crystal  case  theory  remark  result
gas-phase reaction NbCl4 → NbCl3 + Cl  -  ωB97M-V//PBE0-D3(BJ)  not checked against measurements  enthalpy change for the reaction at 298 K 396.1 kJ mol⁻¹
the gas-phase reaction ZrCp(NMe2)3 + H2O → Zr(NMe2)3(OH) + CpH  -  CCSD(T)//PBE0-D3(BJ)  not checked against measurements  ΔH(298 K) of reaction 31.3 kJ mol⁻¹
the gas-phase reaction Al(C2H5)2F → Al(C2H5)2 + F  -  optB88-vdW//PBE0-D3(BJ)  not checked against measurements  enthalpy change for the reaction at 298 K 669.6 kJ mol⁻¹
the gas-phase reaction GaH3 → GaH + H2  -  ωB97M-V//PBE0-D3(BJ)  not checked against measurements  ΔH(298 K) of reaction 69.0 kJ mol⁻¹; reaction Gibbs energy, ΔrG, at T = 298 K and p = 1 bar 36 kJ mol⁻¹; reaction Gibbs energy, ΔrG, at T = 500 K and p = 1 bar 12 kJ mol⁻¹; reaction Gibbs energy, ΔrG, at T = 700 K and p = 1 bar -12 kJ mol⁻¹
the gas-phase reaction CH2NH → CH2N + H  -  ωB97M(2)//PBE0-D3(BJ)  -  enthalpy change for the reaction at 298 K 368.3 kJ mol⁻¹
gas-phase reaction HfCp2Cl2 + Si(NH2)3 → HfCp2Cl + SiCl(NH2)3  second reactant: a molecular model of a K centre, which is a threefold Si with an unpaired electron; surface modeled: silicon nitride  PBE0-D3(BJ)//ωB97X-D3(BJ)  not checked against measurements; strong spin-orbit coupling is left out  molar reaction enthalpy ΔrH at T = 298 K -44.4 kJ mol⁻¹
gas-phase reaction GaH2(NEtMe) → GaH + HNEtMe  -  CCSD(T)//PBE0-D3(BJ)  not checked against measurements  ΔH(298 K) of reaction 114.4 kJ mol⁻¹
gas-phase reaction AlH2(NEtMe) → AlH3 + MeN=CHMe  -  ωB97M(2)//PBE0-D3(BJ)  not checked against measurements  ΔH(298 K) of reaction 170.5 kJ mol⁻¹
gas-phase reaction Si(CH3)3(OCH(CH2N(CH3)2)(CH3)) → Si(CH3)3(OCH(CH2NCH3)(CH3)) + CH3  -  optB88-vdW//PBE0-D3(BJ)  not checked against measurements  enthalpy change for the reaction at 298 K 309.4 kJ mol⁻¹
gas-phase reaction WO2I → WO2 + I  -  CCSD(T)//PBE0-D3(BJ)  not checked against measurements  enthalpy change for the reaction at 298 K 316.5 kJ mol⁻¹
gas-phase protolysis Ni(acac)2 + HCl → Ni(acac)Cl + Hacac  Hacac: acetylacetone (enol), acac: acetylacetonate  ωB97M-V//ωB97X-D3(BJ)  this method missed its lab check on transition metals' reaction enthalpies; a ground state's spin is unsure  molar reaction enthalpy ΔrH at T = 298 K 27.4 kJ mol⁻¹; ΔG_rxn (100 °C, 1 bar) 10.4 kJ mol⁻¹; ΔG_rxn (200 °C, 1 bar) 5.7 kJ mol⁻¹; ΔG_rxn (300 °C, 1 bar) 1.1 kJ mol⁻¹; ΔG_rxn (400 °C, 1 bar) -3.3 kJ mol⁻¹
gas-phase reaction Ru(cymene) + Si(OH)4 → RuH(OSi(OH)3)(cymene)  second reactant: a molecular model of a silanol, in a model with no Si-H; surface modeled: silica; cymene: p-cymene  PW6B95-D3(BJ)//ωB97X-D3(BJ) (ωB97X-V for some structures)  not checked against measurements  molar reaction enthalpy ΔrH at T = 298 K -180.1 kJ mol⁻¹
vapor-phase ligand metathesis of GaF₃ with TiCl₄ giving GaClF₂ and TiCl₃F  -  ωB97M-V//ωB97X-D3(BJ)  not checked against measurements  molar reaction enthalpy ΔrH at T = 298 K -62.2 kJ mol⁻¹; ΔG_rxn (100 °C, 1 bar) -70.1 kJ mol⁻¹; ΔG_rxn (200 °C, 1 bar) -72.4 kJ mol⁻¹; ΔG_rxn (300 °C, 1 bar) -74.6 kJ mol⁻¹; ΔG_rxn (400 °C, 1 bar) -76.9 kJ mol⁻¹
gas-phase reaction Ru(chd)(CO)2 + Si(OH)3(Si(OH)3) → Ru(Si(OH)3)2(chd)(CO)2  second reactant: a molecular model of an oxygen vacancy, which is an Si-Si bond; surface modeled: silica; chd: 1,3-cyclohexadiene  r²SCAN-D4//ωB97X-D3(BJ)  not checked against measurements  molar reaction enthalpy ΔrH at T = 298 K -172.4 kJ mol⁻¹
addition channel of the gas-phase MoO₂F₂ + Si₂H₆ reaction leading to Mo(SiH₃O)₂F₂  -  PBE0-D3(BJ)//ωB97X-D3(BJ)  not checked against measurements  molar reaction enthalpy ΔrH at T = 298 K -113.5 kJ mol⁻¹
gas-phase reaction In(OtBu)3 + H2S → In(OtBu)2(SH) + tBuOH  -  PBE0-D3(BJ)  not checked against measurements  ΔH(298 K) of reaction -60.6 kJ mol⁻¹; ΔS of reaction at T = 298 K and p = 1 bar 40 J/(mol K)